{"compound": "ordered In₀.₈Al₀.₂As₀.₄Sb₀.₆(112̄0) surface", "space_group": "R3m, #160", "system": "film 9.0 angstroms in thickness", "method": "GGA-PBE", "ionization energy [eV]": 4.75}
{"compound": "FeCoNi₂(110) surface", "space_group": "Pmm2, #25", "system": "film 4.1 angstroms in thickness", "method": "r2SCAN meta-GGA", "net moment [μB/atom]": 1.61}
{"compound": "La5Pb3Cl", "space_group": "P63/mcm", "system": "neutral Cl vacancy, 36-atom cell, from the pure elements", "method": "GGA-PBEsol", "defect formation energy [eV]": 4.06}
{"compound": "ordered Sn₀.₂₅Si₀.₇₅O₂", "space_group": "Immm, #71", "system": "substitutional Bi impurity at the Sn site, on 1 of 4 sublattice sites", "method": "r2SCAN meta-GGA", "substitution energy [eV]": 5.07}
{"compound": "O3-type sodium chromium disulfide(112̄0) surface", "space_group": "R3̄m, #166", "system": "film 3.5 angstroms in thickness", "method": "BLYP", "work function [eV]": 3.50}
{"compound": "ordered CdS₀.₅Se₀.₅(112̄0) surface", "space_group": "P3m1, #156", "system": "film 8.6 angstroms in thickness", "method": "HSE06@PBE", "electron affinity [eV]": 4.14}
{"compound": "Si3Ge2Sn", "space_group": "P3m1", "system": "(11-20) surface, 4.0 Å film, hydrogen-capped", "method": "HSE03", "calculated smallest direct gap [eV]": 2.580}
{"compound": "TaRu₂Al(110) surface", "space_group": "P4/mmm, #123", "system": "film 8.8 angstroms in thickness", "method": "GGA-PBE", "density of states within about 0.2 eV of the Fermi level [states/eV per atom]": 0.602}
{"compound": "PbSiGe₂(112̄0) surface", "space_group": "R3m, #160", "system": "film 6.2 angstroms in thickness", "method": "PBE+D3(BJ)", "density of states within about 0.2 eV of the Fermi level [states/eV per atom]": 0.545}
{"compound": "PtPd2", "space_group": "P-3m1", "system": "Ga substituting for Pt, 1 in 9", "method": "GGA-PBEsol", "substitution energy [eV]": -1.74}
{"compound": "ordered SnS₁.₄Se₀.₆", "system": "2D slab", "method": "rSCAN", "remark": "doubtful", "electron affinity [eV]": 5.25}
{"compound": "B2 MgPd(110) surface", "system": "film 6.8 angstroms in thickness", "method": "LDA (VWN)", "remark": "doubtful: it includes the strain energy of another functional's geometry", "surface energy [J/m2]": 1.36}